Computed values

[r2SCAN] In₃Pd₂ [P3̄m1], Y-for-Pd substitution, 16.7% Y doping: density of states within about 0.4 eV of the Fermi level = 0.380 states/eV per atom
[HSE06] In₄Ir₂Y₃ [P6̄], neutral H interstitial, 27-atom supercell: density of states within about 0.4 eV of the Fermi level = 0.445 states/eV per atom
[HSE06] Ga₃N₂As [P3m1], neutral As vacancy (site 1 of 2), 36-atom supercell: density of states within about 0.4 eV of the Fermi level = 0.043 states/eV per atom
[PBEsol] Mn₇YO₁₂ [Im3̄], Pb-for-Mn substitution (4-fold site), site fraction 1/14 (remark: not the ground state): density of states within about 0.4 eV of the Fermi level = 0.397 states/eV per atom, spin polarisation near the Fermi level = -8.88 %, largest spin moment on one atom = 3.685 μB
[r2SCAN+rVV10] dicopper trioxide [Cmmm]: density of states within about 0.4 eV of the Fermi level = 0.345 states/eV per atom, spin polarisation near the Fermi level = -17.12 %, largest spin moment on one atom = 0.711 μB
[r2SCAN+D3(BJ)-ATM+SOC] GaBaP₂O₈ [P3̄]: density of states within about 0.4 eV of the Fermi level = 0.654 states/eV per atom
[HSE06] AlNb₂TaB₈ [P6/mmm], S-for-B substitution (site 2 of 2), site fraction 1/32: density of states within about 0.4 eV of the Fermi level = 0.241 states/eV per atom
[OFR2] Mn₆CN₂ [P3̄1m], neutral interstitial N, 27-atom supercell: density of states within about 0.4 eV of the Fermi level = 0.591 states/eV per atom, spin polarisation near the Fermi level = -4.42 %, net spin moment of the cell = 39.12 μB, largest spin moment on one atom = 2.377 μB
[WC] Cr₄WTa [F4̄3m]: density of states within about 0.4 eV of the Fermi level = 1.262 states/eV per atom
[HSE06] Nb3Ir [Pm-3n], Lu substituting for Ir, 6.25% Lu: density of states within about 0.4 eV of the Fermi level = 0.476 states/eV per atom
[HSE06] BaSrPt2Sn6 [Amm2]: density of states within about 0.4 eV of the Fermi level = 0.319 states/eV per atom, shear modulus (Hill average) = 26.97 GPa, Young's modulus (Hill average) = 71.66 GPa, highest zone-centre vibration of the computed cell = 189.4 cm⁻¹, energy of mixing from BaPtSn3 and SrPtSn3 in the I4mm structure = 0.576 meV/atom, Poisson's ratio (Hill average) = 0.328
[HSE06] Co₆W₇ [R3̄m]: density of states within about 0.4 eV of the Fermi level = 0.514 states/eV per atom
[r2SCAN+rVV10] Ni₇Pd₂La₃ [C2/m], Co-for-Pd substitution, site fraction 1/6: density of states within about 0.4 eV of the Fermi level = 0.725 states/eV per atom, spin polarisation near the Fermi level = -12.22 %, net spin moment of the cell = 2.808 μB, largest spin moment on one atom = 1.848 μB
[LDA] CuNbHfSi₂ [C2/m], W-for-Nb substitution, site fraction 1/6: density of states within about 0.4 eV of the Fermi level = 0.313 states/eV per atom
[LDA] Mo₅Nb₃ [Im3̄m]: density of states within about 0.4 eV of the Fermi level = 0.579 states/eV per atom
[rMS-RPBEl] Sr5Au4Ge [P4/mmm], La substituting for Sr (site 3 of 3), 1 in 20: density of states within about 0.4 eV of the Fermi level = 0.570 states/eV per atom